Relaxed structures from a DFT study of gaseous AsH2(NiPr2); name: (diisopropylamino)arsine

They can include metastable forms and fragments. An ion may have rearranged or come apart. Learned potentials proposed many of the starting structures.

The neutral form of AsH2(NiPr2) (1 As, 6 C, 16 H and 1 N atoms, singlet), relaxed in ωB97X-D3(BJ):
24
pbc="F F F"
As -0.461 1.471 -1.842
H 0.644 1.189 -2.849
H 0.323 2.636 -1.222
C -1.74 0.807 1.014
C -1.073 -0.33 0.229
C -2.113 -1.16 -0.527
N -0.014 0.119 -0.687
C 1.38 -0.01 -0.242
C 1.7 0.777 1.034
C 1.788 -1.481 -0.116
H -0.997 1.416 1.549
H -2.302 1.472 0.337
H -2.454 0.408 1.752
H -0.587 -0.996 0.96
H -1.633 -2.012 -1.031
H -2.61 -0.546 -1.297
H -2.89 -1.541 0.155
H 1.986 0.42 -1.056
H 2.779 0.733 1.256
H 1.165 0.362 1.904
H 1.417 1.836 0.926
H 2.866 -1.563 0.099
H 1.574 -2.02 -1.05
H 1.252 -1.987 0.703

The cation of AsH2(NiPr2) (1 As, 6 C, 16 H and 1 N atoms, charge +1, doublet), relaxed in ωB97X-D3(BJ):
24
pbc="F F F"
As -0.394 0.408 -2.095
H 0.445 1.657 -2.247
H -1.695 1.136 -1.856
C -1.585 1.362 1.165
C -1.075 -0.018 0.727
C -2.183 -0.933 0.203
N -0.006 0.176 -0.266
C 1.364 -0.131 0.161
C 1.536 -1.663 0.143
C 2.426 0.576 -0.669
H -0.765 1.994 1.537
H -2.09 1.884 0.339
H -2.311 1.225 1.98
H -0.592 -0.502 1.589
H -1.778 -1.886 -0.168
H -2.778 -0.458 -0.591
H -2.871 -1.156 1.032
H 1.418 0.217 1.207
H 2.532 -1.908 0.538
H 1.465 -2.046 -0.887
H 0.786 -2.171 0.766
H 3.41 0.373 -0.222
H 2.28 1.666 -0.681
H 2.462 0.199 -1.704

The anion of AsH2(NiPr2) (1 As, 6 C, 16 H and 1 N atoms, charge -1, doublet), relaxed in ωB97X-D3(BJ):
24
pbc="F F F"
As -2.078 0.388 -1.817
H -1.856 -0.914 -2.573
H -2.775 -0.311 -0.652
C -0.231 1.961 0.74
C 0.705 1.106 -0.139
C 1.133 1.901 -1.377
N 0.193 -0.184 -0.557
C -0.175 -1.065 0.532
C -0.535 -2.437 -0.047
C 0.94 -1.251 1.583
H 0.267 2.895 1.062
H -0.542 1.417 1.647
H -1.142 2.226 0.18
H 1.636 0.957 0.461
H 0.254 2.13 -2
H 1.629 2.849 -1.099
H 1.828 1.297 -1.982
H -1.074 -0.707 1.094
H -1.339 -2.339 -0.79
H 0.345 -2.865 -0.557
H -0.866 -3.137 0.743
H 0.661 -2.031 2.314
H 1.877 -1.559 1.086
H 1.145 -0.326 2.147

The neutral form of AsH(NiPr2) (1 As, 6 C, 15 H and 1 N atoms, doublet), relaxed in ωB97X-D3(BJ):
23
pbc="F F F"
As -1.064 1.277 -1.983
H -2.463 1.028 -1.432
C -1.697 -1.425 0.08
C -0.81 -0.25 0.502
C -1.557 0.745 1.395
N -0.187 0.408 -0.649
C 1.275 0.376 -0.758
C 1.953 1.121 0.396
C 1.807 -1.051 -0.922
H -2.555 -1.076 -0.516
H -1.127 -2.14 -0.531
H -2.089 -1.953 0.964
H 0.016 -0.666 1.101
H -0.888 1.559 1.711
H -1.947 0.242 2.294
H -2.408 1.192 0.859
H 1.516 0.923 -1.686
H 1.766 0.626 1.363
H 3.043 1.155 0.246
H 1.577 2.153 0.459
H 1.33 -1.542 -1.783
H 2.896 -1.04 -1.085
H 1.613 -1.661 -0.025

The cation of AsH(NiPr2) (1 As, 6 C, 15 H and 1 N atoms, charge +1, singlet), relaxed in ωB97X-D3(BJ):
23
pbc="F F F"
As 0.777 -0.14 2.089
H 0.823 1.371 2.256
C -1.466 -1.518 -0.552
C 0.037 -1.36 -0.308
C 0.629 -2.572 0.395
N 0.283 -0.088 0.433
C 0.078 1.161 -0.372
C 1.411 1.878 -0.573
C -1.011 2.046 0.225
H -1.9 -0.658 -1.081
H -1.996 -1.648 0.405
H -1.641 -2.412 -1.168
H 0.553 -1.217 -1.272
H 0.114 -2.797 1.343
H 0.504 -3.451 -0.254
H 1.707 -2.453 0.589
H -0.268 0.797 -1.35
H 1.794 2.291 0.374
H 2.168 1.202 -1
H 1.272 2.717 -1.27
H -1.231 2.865 -0.476
H -0.696 2.505 1.174
H -1.94 1.482 0.392

The anion of AsH(NiPr2) (1 As, 6 C, 15 H and 1 N atoms, charge -1, singlet), relaxed in ωB97X-D3(BJ):
23
pbc="F F F"
As -1.482 1.932 -0.981
H -1.978 0.894 -2.029
C -0.395 -0.397 2.277
C -1.109 -0.196 0.929
C -1.429 -1.551 0.273
N -0.413 0.748 0.066
C 0.897 0.325 -0.424
C 0.903 -0.24 -1.854
C 1.897 1.483 -0.315
H 0.581 -0.899 2.16
H -0.22 0.58 2.755
H -1.004 -1.019 2.958
H -2.074 0.289 1.144
H -1.953 -1.383 -0.681
H -2.076 -2.166 0.924
H -0.511 -2.13 0.072
H 1.261 -0.481 0.241
H 0.583 0.543 -2.56
H 1.913 -0.591 -2.135
H 0.202 -1.083 -1.955
H 1.985 1.813 0.733
H 2.898 1.197 -0.686
H 1.523 2.333 -0.91
